Calculated properties

According to r2SCAN+rVV10, the reaction Hf(NMe2)4 → C8H23HfN4* + H* (by C-H scission; Hf(NMe2)4 = tetrakis(dimethylamido)hafnium) at a full inhibitor layer of benzaldehyde (bound by benzaldehyde → C7H5O* + ½ H2; 2.5 per nm²), less one molecule per cell, on clean Ru(0001) surface (1.57 nm² periodic slab model) has a reacting C-H distance at the transition state of 1.48 Å, a reacting H-Ru distance at the transition state of 1.72 Å and a reacting C-Ru distance at the transition state of 2.33 Å.
According to r2SCAN+rVV10, the reaction Hf(NMe2)4 → C8H23HfN4* + H* (by C-H scission; Hf(NMe2)4 = tetrakis(dimethylamido)hafnium) at a full inhibitor layer of methanesulfonic acid (bound by MeSO3H → CH3SO3* + ½ H2; 6.1 per nm²), less one molecule per cell, on bare W(110) (1.48 nm² cell) (remark: an unconfirmed saddle; the inhibitors move aside, over an unknown barrier) has a reacting C-H distance at the transition state of 1.55 Å, a reacting H-W distance at the transition state of 1.95 Å and a reacting C-W distance at the transition state of 3.37 Å.